Computed values

According to HISS, Ga6AlAsSb6 (space group Imm2) has a computed bandgap of 1.34 eV.

According to HISS+SOC, Na2HgSiS4 (space group I-42m) (cell parameters taken from Ag2HgSiS4) has a computed bandgap of 3.10 eV.

At the AM05 level, MoPt5 (space group Cmmm) shows a computed bandgap of 0.00 eV.

At the CAM-B3LYP level, BeMg3Te4 (space group Cm) shows a computed bandgap of 5.95 eV.

According to evGW@r2SCAN, BaSr5Si2O10 (space group Fmm2) (-2.4% biaxial strain parallel to (001)) has a computed bandgap of 6.17 eV.

According to HSE06+D3(BJ), ZrMoS4 (space group Pmmn) (uniaxially strained by +3.6% along [100]) has a computed bandgap of 0.00 eV.

At the MS-PBEl level, Zr2Ru3PdSi3 (space group Amm2) shows a computed bandgap of 0.00 eV.

According to HSE, Sr2MgCu (space group P4mm) (on the lattice of Sr2MgAg) has a computed bandgap of 0.00 eV.